Calculated properties

Compound  Case  Method  Remark  Result
a-In–Ga–Zn–O with cation ratio In:Ga:Zn = 2:1:1  O atom (bonded to 2 In and 1 Zn; 2.89 Å from the defect) at an O vacancy holding one H (charge -1; as H on metal; the missing O was bonded to 2 Ga and 1 Zn; nearest metals Ga at 1.7 Å, Ga at 1.9 Å, Zn at 2.4 Å, Ga at 2.6 Å and Ga at 3.7 Å)  LAK on r²SCAN geometries  such values missed their lab check; a learned potential made the glass; the structure isn't a minimum in HSE06; metals trap two of the electrons, and in HSE06 such forms are almost never as stable as charge +1  ¹⁷O C_Q 4.49 MHz
bare copper(111)  reaction EtSH → SH* + C2H5* (EtSH = ethanethiol), 0.88 nm² cell  r²SCAN+rVV10  not checked against measurements  energy of the adsorbed products relative to the separated reactants -1.15 eV
low quartz (SiO$_2$)  Cu in an interstitial position (Cu$_\text{i}$)  G₀W₀@r²SCAN + r²SCAN relaxation energies  a lower state may be missing; less sure for a partly filled d or f shell; the host's gap may be too narrow; not converged with the cell's size; not checked against measurements  (+/-) thermodynamic transition level above the valence band edge 7.40 eV
H migration (outward) at Al$_3$Ta(110) (Al termination)  1.4 H atoms/nm², from its most stable site 2.15 to 4.3 Å deep to that up to 2.15 Å deep  BEEF-vdW on rescaled rev-vdW-DF2 geometries  not checked against measurements  overall activation barrier E$_a$ (not ZPE-corrected) 0.34 eV
Ir(CH$_2$CHCH$_2$)$_3$ + O → Ir(CH$_2$CHCH$_2$)$_2$(CH$_2$CCH$_2$) + OH reaction with all species adsorbed on Ir(211)  -  optB88-vdW//rev-vdW-DF2  the same calculation in rev-vdW-DF2 missed its lab check; a much lower path may exist  E$_{TS}$ − E$_{IS}$, with the reactants adsorbed separately as the initial state 2.49 eV
Y in place of Hf paired with a vacancy of O at the 180° domain wall on (100) in polar orthorhombic (Pca21) HfO2  with the tetragonal pattern reversed and the polar layers in register, charge +1, defect at (0, 0, 0) and (0.25, -0.25, -0.25) of the non-polar parent's cell, 3-fold O site, one defect per 51 Å² of wall, wall moving with oxygen crossing the cation plane  PBEsol on r²SCAN+rVV10 geometries  not checked against measurements; the defect changes its form as the wall passes; a layer can be half reversed, so the wall's places are only nominal; the wall slides freely from some places; uncorrected for its images' field, which can attract the wall  overall barrier to wall passage through the defect, lower-barrier direction 1.094 eV; ΔE$_{barrier}$ for the DW to pass the defect, overall, harder direction 1.254 eV
vacuum-separated Hf$_{0.5}$Zr$_{0.5}$O$_2$ (010) slab containing 6 cation planes and constructed from the non-centrosymmetric orthorhombic structure (space group Pca2_1)  polar axis c, Hf and Zr in alternate planes, with 1 H2O taken up on each face per 27 Å² cell  r²SCAN+rVV10  not checked against measurements; sensitive to the arrangement of H; the k-mesh can miss a band edge  depth of the bulk conduction band minimum below the mean vacuum level of the two faces 2.30 eV
amorphous In-Ga oxide (In:Ga = 1:1)  O atom (bonded to 2 In and 1 Ga; 3.87 Å from the defect) at interstitial H (charge -1; as a hydroxyl; nearest metals In at 2.6 Å, In at 2.7 Å, Ga at 2.8 Å, In at 2.8 Å and In at 3.0 Å)  HSE06 on r²SCAN geometries  such values missed their lab check; a learned potential made the glass; the structure isn't a minimum in HSE06; metals trap two of the electrons, and in HSE06 such forms are almost never as stable as charge +1; includes a lasting rearrangement of the glass  ¹⁷O C_Q 4.96 MHz